DFT results

VTaC2 (R-3m), on the lattice of HfTaC2; DFT-LDA; density of states within about 0.2 eV of the Fermi energy: 0.490 states/eV per atom; average electron speed at the Fermi level: 4.169 10⁵ m/s
Nb$_{8}$Cu (#139); optB86b-vdW; density of states within about 0.2 eV of the Fermi energy: 1.057 states/eV per atom
WC-type HfS (P-6m2), +2.4% biaxial strain in the (11-20) plane; BLYP; density of states within about 0.2 eV of the Fermi energy: 0.070 states/eV per atom; strain energy: 15.47 meV atom⁻¹; direction-averaged in-plane stress σ$_{ip}$ (positive for tension): 5.647 GPa
LiGa$_{2}$Ge (#123); hybrid DFT (HSE06); density of states within about 0.2 eV of the Fermi energy: 0.291 states/eV per atom
Ir$_{3}$Li (#123); MN12-SX (remark: doubtful); density of states within about 0.2 eV of the Fermi energy: 0.519 states/eV per atom
ordered AlAs$_{0.5}$Sb$_{0.5}$ (#129); rMS-RPBEl (remark: doubtful); density of states within about 0.2 eV of the Fermi energy: 0.363 states/eV per atom
Sc$_{2}$AuIn (#123), at 2 GPa; BLYP; density of states within about 0.2 eV of the Fermi energy: 0.827 states/eV per atom
A15 Nb$_{3}$Sn, +2% uniaxial strain along [111], other dimensions held; DFT (PBEsol); density of states within about 0.2 eV of the Fermi energy: 1.439 states/eV per atom; strain energy: 4.638 meV atom⁻¹; σ (uniaxial, tension positive): 3.817 GPa
YPtAuAg (I-4m2), +0.5% uniaxial strain along [001]; hybrid DFT (HSE06); density of states within about 0.2 eV of the Fermi energy: 0.309 states/eV per atom; average electron speed at the Fermi level: 6.812 10⁵ m/s; strain energy: 0.186 meV atom⁻¹; σ (uniaxial, tension positive): 0.667 GPa
Ga$_{3}$AlN$_{3}$Sb (#8), +2.4% biaxial strain in the (001) plane; BEEF-vdW; density of states within about 0.2 eV of the Fermi energy: 0.045 states/eV per atom; strain energy: 7.799 meV atom⁻¹; direction-averaged in-plane stress σ$_{ip}$ (positive for tension): 3.403 GPa
Cu$_{2}$Al$_{3}$ (#139); DFT (PBEsol); density of states within about 0.2 eV of the Fermi energy: 0.343 states/eV per atom; Drude plasma energy ħω_p averaged over directions: 8.668 eV; intraband plasma frequency ω$_{p}$ (E ∥ ab): 8.802 eV; c-axis Drude plasma frequency: 8.394 eV; mean ρ$_{0}$ × λ over crystal directions: 7.322 10⁻¹⁶ Ω m²; bulk resistivity × MFP, basal plane: 7.144 10⁻¹⁶ Ω m²
VP$_{4}$ (#15), -2.4% biaxial strain in the (100) plane, other dimensions held; r²SCAN+rVV10; density of states within about 0.2 eV of the Fermi energy: 0.416 states/eV per atom
Ru5Cu3 (P-6m2); DFT (r2SCAN); density of states within about 0.2 eV of the Fermi energy: 0.686 states/eV per atom
Nb$_{4}$SiCN$_{2}$ (#25); DFT (PBEsol) (remark: doubtful: the average over energy may be far from the value at the Fermi level itself, and can even change the other way); density of states within about 0.2 eV of the Fermi energy: 0.443 states/eV per atom
La2HfZrGe2 (Immm); hybrid DFT (HSE06); density of states within about 0.2 eV of the Fermi energy: 1.002 states/eV per atom; G$_{H}$: 20.20 GPa; VRH-averaged elastic modulus E: 55.20 GPa; Hill-averaged Poisson ratio: 0.366; isotropic aggregate V$_{P}$: 3.563 km/s; polycrystalline transverse sound velocity: 1.638 km/s
BaAu2Ga (R-3m); DFT-LDA; density of states within about 0.2 eV of the Fermi energy: 0.466 states/eV per atom; average electron speed at the Fermi level: 6.896 10⁵ m/s
Ag$_{2}$PbS$_{2}$Te (#44); DFT (PBEsol); density of states within about 0.2 eV of the Fermi energy: 0.236 states/eV per atom; G$_{H}$: 11.43 GPa; VRH-averaged elastic modulus E: 31.95 GPa; Hill-averaged Poisson ratio: 0.398; isotropic aggregate V$_{P}$: 3.268 km/s; polycrystalline transverse sound velocity: 1.348 km/s
LiPd2In (Fm-3m); OFR2; density of states within about 0.2 eV of the Fermi energy: 0.421 states/eV per atom; average electron speed at the Fermi level: 7.396 10⁵ m/s
Ti3TaN (Pm-3m); MS2; density of states within about 0.2 eV of the Fermi energy: 0.548 states/eV per atom
Pt$_{3}$AuInSn (#156); DFT-LDA; density of states within about 0.2 eV of the Fermi energy: 0.423 states/eV per atom
Cu$_{2}$In (#63), +1.5% biaxial strain in the (001) plane; r²SCAN+D3(BJ)-ATM; density of states within about 0.2 eV of the Fermi energy: 0.266 states/eV per atom; strain energy: 2.012 meV atom⁻¹; direction-averaged in-plane stress σ$_{ip}$ (positive for tension): 1.546 GPa
YCo$_{2}$Zn (#160); DFT (PBEsol); density of states within about 0.2 eV of the Fermi energy: 1.016 states/eV per atom; average electron speed at the Fermi level: 2.315 10⁵ m/s; degree of spin polarisation around E$_{F}$: -36.91 %; G$_{H}$: 47.17 GPa; VRH-averaged elastic modulus E: 122.5 GPa; elastic stiffness constant C$_{11}$: 204.2 GPa
In$_{2}$AsN (#123); WC; density of states within about 0.2 eV of the Fermi energy: 0.470 states/eV per atom; average electron speed at the Fermi level: 5.346 10⁵ m/s
LaPd$_{2}$Al (#166); hybrid DFT (HSE06); density of states within about 0.2 eV of the Fermi energy: 0.515 states/eV per atom; average electron speed at the Fermi level: 6.471 10⁵ m/s; G$_{H}$: 29.82 GPa; VRH-averaged elastic modulus E: 80.36 GPa; elastic stiffness constant C$_{11}$: 145.6 GPa; elastic stiffness constant C$_{12}$: 72.97 GPa
InB$_{4}$NSb$_{4}$ (#160); SG4; density of states within about 0.2 eV of the Fermi energy: 0.088 states/eV per atom
BaMgAlSn2 (I-4m2); TPSS; density of states within about 0.2 eV of the Fermi energy: 0.397 states/eV per atom
TiV2CN2 (Cm); DFT (r2SCAN); density of states within about 0.2 eV of the Fermi energy: 0.646 states/eV per atom
Zr$_{3}$PdCu$_{2}$Al$_{3}$ (#189); DFT (PBEsol); density of states within about 0.2 eV of the Fermi energy: 0.500 states/eV per atom; G$_{H}$: 73.33 GPa; VRH-averaged elastic modulus E: 186.9 GPa; elastic stiffness constant C$_{11}$: 220.2 GPa; elastic stiffness constant C$_{12}$: 83.93 GPa; elastic stiffness constant C$_{13}$: 107.9 GPa
BaSrMg (#216), on the lattice of BaSrIn; MS-B86bl; density of states within about 0.2 eV of the Fermi energy: 1.604 states/eV per atom; average electron speed at the Fermi level: 2.627 10⁵ m/s
La$_{2}$Ni$_{3}$Si (#187); HISS; density of states within about 0.2 eV of the Fermi energy: 0.441 states/eV per atom
Au$_{2}$AgZn (#123), at 16 GPa; DFT (r2SCAN); density of states within about 0.2 eV of the Fermi energy: 0.242 states/eV per atom; average electron speed at the Fermi level: 12.77 10⁵ m/s
TaW$_{2}$Mo (#12); HISS; density of states within about 0.2 eV of the Fermi energy: 0.279 states/eV per atom; average electron speed at the Fermi level: 8.523 10⁵ m/s